| compound | space group | theory | remark | result |
|---|---|---|---|---|
| Sr6P3N | R-3 | r²SCAN with spin–orbit coupling | The undoped crystal's own electrons and holes change the coefficient by 10 μV/K or more up to 10¹⁸ per cm³ at 900 K, and the second set's often at heavier doping and lower temperature too. Those values hang on the gap, and on giving electrons and holes the same relaxation time. r2SCAN usually makes a gap too narrow; The holes are so heavy that they may hop rather than move in bands, which the calculation assumes | n_i(600 K) 1.3e+15 cm^-3 |
| orthorhombic RuSbAs | Pmn2_1, no. 31 | HSE06 with spin–orbit coupling | - | n_i(300 K) 1.7e+13 cm^-3 |
| BaAgNbS4 | P21/m | r²SCAN with spin–orbit coupling | - | n_i(900 K) 3.1e+15 cm^-3 |
| FePS | P21/c | HSE06 with spin–orbit coupling | - | n_i(600 K) 1.7e+15 cm^-3; n_i(900 K) 1.9e+17 cm^-3 |
| monoclinic antimony sulfide | C2/m, no. 12 | r²SCAN with spin–orbit coupling | The undoped crystal's own electrons and holes change the coefficient by 10 μV/K or more up to 10¹⁸ per cm³ at 900 K, and the second set's often at heavier doping and lower temperature too. Those values hang on the gap, and on giving electrons and holes the same relaxation time. r2SCAN usually makes a gap too narrow. HSE06 gives these bands a gap of 1.69 eV | n_i(600 K) 4.7e+14 cm^-3 |
| TlScS2 | P63/mmc | HSE06 with spin–orbit coupling | - | n_i(600 K) 3.7e+14 cm^-3 |
| monoclinic Sr2CdUO6 | P2_1/c, no. 14 | r²SCAN with spin–orbit coupling | - | n_i(900 K) 1.9e+16 cm^-3 |
| Ba2MgAs2 | Cmc21 | HSE06 with spin–orbit coupling | - | n_i(600 K) 5.2e+13 cm^-3 |
| rhombohedral CdIn4P4S | R3m, no. 160 | HSE06 with spin–orbit coupling | - | n_i(600 K) 4.9e+13 cm^-3 |
| rhombohedral YInSe2 | R-3m, no. 166 | HSE06 with spin–orbit coupling | - | n_i(600 K) 9.7e+14 cm^-3 |
| tetragonal zinc germanium arsenide | P-4m2, no. 115 | HSE06 with spin–orbit coupling | - | n_i(300 K) 4.8e+17 cm^-3; n_i(600 K) 4.5e+18 cm^-3; n_i(900 K) 1.3e+19 cm^-3 |
| 2H-gallium(II) sulfide | - | r²SCAN with spin–orbit coupling | - | n_i(900 K) 1e+15 cm^-3 |
| Ba2GeAs2 | P21/c | r²SCAN with spin–orbit coupling | The undoped crystal's own electrons and holes change the coefficient by 10 μV/K or more up to 10¹⁸ per cm³ at 600 K and up to 10¹⁹ at 900 K, and the second set's often at heavier doping and lower temperature too. Those values, of which some even have their sign reversed, hang on the gap, and on giving electrons and holes the same relaxation time. r2SCAN usually makes a gap too narrow. HSE06 gives these bands a gap of 0.91 eV | n_i(300 K) 7.5e+13 cm^-3 |
| triclinic Sr4ZrN4 | P-1, no. 2 | r²SCAN with spin–orbit coupling | The undoped crystal's own electrons and holes change the coefficient by 10 μV/K or more up to 10¹⁸ per cm³ at 900 K, and the second set's often at heavier doping and lower temperature too. Those values hang on the gap, and on giving electrons and holes the same relaxation time. r2SCAN usually makes a gap too narrow. HSE06 gives these bands a gap of 1.76 eV | n_i(600 K) 4.4e+14 cm^-3 |
| monoclinic ScSb3S6 | P2_1/m, no. 11 | HSE06 with spin–orbit coupling | - | n_i(600 K) 1.7e+14 cm^-3 |
| Ba2InGaS5 | Cmc21 | r²SCAN with spin–orbit coupling | - | n_i(900 K) 5.9e+14 cm^-3 |